CCHCH(O)CHCCC* dissociation into CCHCH(O)CHCC* and C* on Ru(10-11) by r2SCAN+rVV10//rev-vdW-DF2 (remark: the same calculation in rev-vdW-DF2 missed its lab check) -> activation energy from the adsorbed reactant 1.39 eV
InGaZnO4 (amorphous, low density, 5.24 g/cm³), In atom (with a share of the trapped electrons; neighbours O at 2.16, 2.25, 2.30 and 2.39 Å; nearest metal In at 3.04 Å; 5.12 Å from the defect) at an O vacancy holding one H (charge -1; as H on metal; the missing O was bonded to 1 In, 1 Ga and 1 Zn; nearest metals Ga at 1.8 Å, Zn at 2.1 Å, In at 2.3 Å, Zn at 2.9 Å and Zn at 3.2 Å) by HSE06 ΔSCF on r2SCAN geometries (remark: not checked against measurements; a learned potential made the glass; it may ionize in a larger cell; metals trap two of the electrons, and in HSE06 such forms are almost never as stable as charge +1; without the cell's charged background, about 0.2 eV higher per unit of positive charge) -> In 3d core-level shift (CLS) from the mean In binding energy in the pristine film -0.92 eV
a 5-layer stack of BN in Ab Ca Ac Ba Ab stacking, sites lettered from the bottom, anions in capitals by rev-vdW-DF2 (remark: not checked against measurements) -> a (fixed at the monolayer value) 2.509 Å, E_b per interface 21.24 meV/Å^2, electrostatic potential jump from the vacuum below to the vacuum above -281.4 mV, vertical 2D polarization (up is positive) -2.492 pC/m
substrate-free alpha-Al2O3 film (R-3c corundum) with (01-12) orientation and 8 layers of cations, orientation given for a 4.8 × 4.8 × 13.0 Å bulk cell, each surface carrying 1 adsorbed HF per 24 Å² by r2SCAN+rVV10 (remark: not checked against measurements) -> surface formation energy (mean of both faces, relative to the crystal and free HF at 0 K) 0.66 J/m^2, energy above the bulk α polymorph (corundum, R-3c) plus free HF at 0 K 126.0 meV per cation, E_ads per HF on the clean slab (negative if exothermic) -2.311 eV
first transition state in the aqueous cleavage of the Si-Si bond of SiH(OH)-Si on an edge of a ten-atom cage cut from silicon and capped with H, as on a (100) face (a cluster model of silicon) by F⁻, 3 further explicit waters, etchant at 1 mol/L, associative path; at this point: Si-F forms by B3LYP-D4/C-PCM -> r(Si–Si_leaving) 2.344 Å, absolute value of the imaginary frequency 84 cm-1, length of the forming Si–F bond 2.365 Å, ∠(forming bond, bond to LG) 81 degrees
clean RuAl(110), surface Al atom (bonded to 6 Ru and 3 Al, and to C and S of the adsorbate; 0.2 Å below the adsorbate-free surface's top heavy atom) beside reacted thiophene (rearranged), 1.00 nm⁻² coverage by RPBE ΔSCF on r2SCAN+rVV10 geometries (remark: its lab check passed, but had no case like this; other products may be lower) -> ΔBE(Al 2p3/2) vs. the substrate peak 0.52 eV
sulfur–manganese neutral-atom pair in isolation, different orbitals for different spins, lowest state found by scalar-relativistic MP2 (remark: unlike r2SCAN's) -> number of spin-up minus spin-down electrons with the atoms 1.1 Å apart 1, number of spin-up minus spin-down electrons with the atoms 1.2 Å apart 1, number of spin-up minus spin-down electrons with the atoms 1.3 Å apart 1
rearranged configuration of a-Ta2O5 with surface OH after HF adsorption at 0.8 molecules/nm², cell area 1.27 nm² by HSE06//r2SCAN+rVV10 (remark: one patch of a glass that a learned potential made) -> shift of the vacuum level from the unmodified surface, relative to the potential deep in the slab 0.37 eV
amorphous Al2O3 film on amorphous In3GaZn2O8, O atom (bonded to 1 Al at 1.74 Å and 2 In at 2.00 to 2.14 Å; 2.2 Å into the amorphous In3GaZn2O8 from the interface) in a stack by r2SCAN ΔSCF on HSE06 geometries (remark: atoms' shifts narrowly missed their lab check; one small model of the interface) -> O 1s BE shift (reference: mean peak position inside the amorphous In3GaZn2O8 film) -0.27 eV
bare Mo(110), inhibitor layer of hexanethiol (bound by HexSH → C6H13* + S* + ½ H2), 1.54 nm² cell, 0.7 molecules per nm² by r2SCAN+rVV10 (remark: the first product reacted further; this form may be reached only by further steps) -> mean C-Mo bond length to the surface 2.43 Å, average Bader charge on each molecule's largest adsorbed fragment -0.56 e, difference in cell dipole moment, inhibited minus uninhibited surface (positive if its positive end points outward) 0.53 e Å
diamond cubic Si (Fd-3m), vacancy of Si next to interstitial Cl, in its lowest form at each charge by DD-r2SCAN (remark: the spin is unsure) -> relaxation volume of the defect with charge 0 12.5 Å^3, minimum dE_f/dε over defect orientations for biaxial tensile strain in the (001) plane, charge state 0 -98 meV/%, (dE_f/dε_∥)_max over orientations, (001) biaxial strain, tension positive, q = 0 -96 meV/%, strain derivative of the defect formation energy for uniaxial stress along [110] (tensile strain positive), charge state 0, minimum over defect orientations -64 meV/%, highest slope of formation energy vs. tensile strain among defect orientations, uniaxial stress along [110], charge 0 -28 meV/%
single Cu atom on freestanding monolayer 1H-MoS2 with an O_S substitutional defect in the upper face by RPBE on r2SCAN+rVV10 geometries (remark: not checked against measurements) -> permeation barrier through the sheet from the upper side, relative to the adsorption site where the atom lands 4.61 eV, bottom-to-top penetration barrier (E_b) from the as-landed adsorbed state 4.72 eV
CH2CHCHCHCCH on the Al-terminated (001) surface of θ-phase CuAl2 by r2SCAN+rVV10//rev-vdW-DF2 (remark: the same calculation in rev-vdW-DF2 missed its lab check) -> adsorption energy E_ads (negative = bound) -3.60 eV, ΔE_form (ref. CH4(g) and H2(g)) 6.69 eV
indium gallium oxide (amorphous, 1 In per 2 Ga), O atom (bonded to 3 Ga; 3.19 Å from the defect) at an O vacancy holding one H (charge -1; as H on metal; the missing O was bonded to 2 In and 2 Ga; nearest metals Ga at 1.9 Å, Ga at 2.4 Å, In at 2.5 Å, In at 2.6 Å and In at 2.7 Å) by r2SCAN meta-GGA (remark: such values missed their lab check; a learned potential made the glass; metals trap two of the electrons, and in HSE06 such forms are almost never as stable as charge +1; the sign means little, as η is near 1) -> C_Q (e²qQ/h) of ¹⁷O -4.73 MHz, η_Q 0.97
monoclinic HfO2 (P21/c), Cr on Hf's site, charge +2, spin 1, about C1 symmetry, nucleus: Hf with 7 O at 2.03 to 2.24 Å, 3.08 Å from the atom with the most spin by PBEsol on HSE06 geometries (remark: hardly checked against measurements for such a metal; a lower, rearranged state exists; not a gapped ground state in this method; the isotropic part lacks core polarization) -> A_iso(¹⁷⁷Hf) 22.1 MHz, dipolar ¹⁷⁷Hf hyperfine coupling constant T (A∥ = a_iso + 2T) 1.36 MHz
single Ti atom on freestanding 1H-MoS2 monolayer with an S divacancy formed by removing the top and bottom S atoms of one column by r2SCAN+rVV10 (remark: not checked against measurements) -> out-of-plane migration barrier through the layer from the landing site 3.74 eV
isolated slab with 6 metal-atom layers built from bulk antipolar Pbca ZrO2 in the (010) orientation, indices referred to a 10.1 × 5.3 × 5.1 Å cell, in-plane lattice parameters optimized, as-cut areas used, clean surfaces by one-shot HSE06 on r2SCAN+rVV10 orbitals and geometries (remark: not checked against measurements; the k-mesh can miss a band edge) -> E_ea relative to the bulk conduction-band edge (mean of both sides) 4.13 eV
HCl adsorbed on an amorphous SiO2 surface with 2.1 –OTMS and 2.1 OH per nm², intact molecule, surface coverage 0.69 nm^-2 by RPA@PBEsol//r2SCAN+rVV10 (remark: not checked against measurements; one small patch, and a learned potential made the glass; the surface is metastable, as it has a lower form) -> adsorption energy (negative if bound) -0.27 eV
clean InP(110), etch step HBr(g) → Br (on 1 In) + H (on 1 P) (HBr splitting its H-Br bond, starting over In and P), cell area 1.47 nm² by r2SCAN+rVV10 (remark: not checked against measurements; no saddle was found; the barrier from the intact adsorbed state is unknown) -> E_TS − E_IS 0.00 eV
an O vacancy with added 2 H near the interface of amorphous HfO2 on amorphous InGa3Zn2O8, 1.4 Å into the amorphous InGa3Zn2O8 from interface 1 by HSE06 hybrid DFT (remark: one site in one model; includes a wider rearrangement of the stack; a lower structure may be missing; the passivant doesn't stay bonded at the defect; not checked against measurements) -> E_bind(2 H) referenced to free atoms, positive for binding, q = +2 for both initial and final states 5.85 eV, binding energy of 2 H relative to free atoms (positive = bound), with the Fermi level at the valence band maximum of amorphous InGa3Zn2O8 12.28 eV, binding energy of 2 H relative to free atoms (positive = bound), with the Fermi level at midgap of amorphous InGa3Zn2O8 9.42 eV, passivation energy gain relative to 2 free H atoms (positive = bound), for the Fermi level at E_C in a-InGa3Zn2O8 6.56 eV
gas-phase reaction WCl5 + SiH(OSiH3)3 → WHCl4 + SiCl(OSiH3)3, second reactant: a molecular model of a hydride; surface modeled: silica by transition-state theory with Eckart tunneling on ωB97M-V//ωB97X-D3(BJ) (remark: not checked against measurements; strong spin-orbit coupling is left out) -> log10(k_∞/cm³ molecule⁻¹ s⁻¹) at 100 °C -21.7, log10(k_∞/cm³ molecule⁻¹ s⁻¹) at 200 °C -20.5, log10(k_∞/cm³ molecule⁻¹ s⁻¹) at 300 °C -19.6, log10(k_∞/cm³ molecule⁻¹ s⁻¹) at 400 °C -19.0
cation–anion codoped Pca2₁ ZrO2 (Sc on 6.25% of cation sites, F on 3.12% of anion sites), 0 GPa, Zr30Sc2O62F2 quasirandom supercell, single configuration, single domain, 1-axis on the long axis, 3-axis on the polarization vector as defined from cubic fluorite by r2SCAN meta-GGA (remark: not checked against measurements) -> piezoelectric constant e33 -1.34 C/m², piezoelectric constant e31 -1.87 C/m², piezoelectric constant e32 -1.81 C/m², piezoelectric constant e15 -0.32 C/m², piezoelectric constant e24 0.66 C/m²
AlN(10-10) fully covered with Al–NH2 and N–H groups (one adsorbate per top-layer Al or N), band of the N-H stretch of weakly hydrogen-bonded NH bonded to three Al (one mode per cell) at the reacting site before the step N-H* + Hf(NEtMe)4 → N-Hf(NEtMe)3* + HNEtMe, simulation cell of 0.9 nm² by r2SCAN+rVV10 -> mean internuclear distance r of the bonds taking part in the stretch 1.030 Å, bond-parallel Cartesian force constant k_∥ between the two bonded atoms 36.0 eV/Å², H···N hydrogen-bond length 2.24 Å
SiH4 adsorbed on 4H-SiC(000-1), with one H on each top C atom, coverage 1.02 per nm², intact by RPBE-D3//r2SCAN+rVV10 (remark: not checked against measurements) -> adsorption energy (negative if bound) -0.20 eV